DFT results

Within HSE06+BSE, cadmium gallium oxide spinel is found to have a n_BSE(589 nm) of 2.088.
Within r²SCAN, Nb2VC3 in P4/mmm, #123 is found to have a computed VBM–CBM gap of 0.00 eV.
Within GW (G₀W₀@r²SCAN), RbAgBr2 in R-3m (on the lattice of RbKBr2) is found to have a computed VBM–CBM gap of 4.18 eV.
Within LDA, K2CaMgF6 in Fm-3m, #225 is found to have a computed VBM–CBM gap of 6.83 eV.
Within N12, AgCdSeF in P4/nmm, #129 is found to have a formation energy of -0.87 eV atom⁻¹.
Within r²SCAN+SOC, BaSc2Ag3 in P4/mmm, #123 is found to have a volume of 23.5 Å^3/atom.
Within Stillinger-Weber (force field), Zn7SeTe6 in R3m, #160 (remark: without LO-TO splitting) is found to have an ω_max(Γ) of 303 cm^-1.
RuAg4 in R-3m, #166 was studied in LDA, where its mean density of states in a window of roughly ±0.2 eV centred on EF equals 0.830 states/eV per atom and its maximum site-projected spin moment equals 0.000 Bohr magnetons.
Sn2F3Cl in Cmcm, #63 was studied in PBEsol (remark: doubtful: two programs disagree under PBEsol), where its hole effective mass mh* harmonically averaged over directions equals 1.060 mₑ.
In the lab, unstrained MoAs2 (C2/m) shows a band gap of 0 eV (a metal, no gap). molybdenum diarsenide in C2/m, #12 ([001] axis strained by +4.5%, remaining dimensions unchanged) was studied in r²SCAN, where its computed VBM–CBM gap equals 0.00 eV.
Sc2MnOs2Sn in P-3m1, #164 was studied in MACE-MPA-0 (machine-learned potential), where its Hill shear modulus equals 79.51 GPa, its E_VRH equals 202.1 GPa, its elastic constant C11 equals 263.5 GPa, its elastic constant C12 equals 87.70 GPa, its elastic constant C13 equals 85.83 GPa and its elastic constant C33 equals 278.5 GPa.
Within PBEsol, Sc6NiRu2Ir3 in C2/m (+1% uniaxial strain along [010]) is found to have a softest optical mode frequency at q = 0 (negative if unstable) of 101.6 cm^-1.